Calculations on F_{C}-Sc_{Si} in 4H-SiC (4H, q = +1, Cs symmetry) with RPBE at r2SCAN's lattice yield a mean F–Si distance (defect F to 2 Si neighbours) of 1.903 angstrom.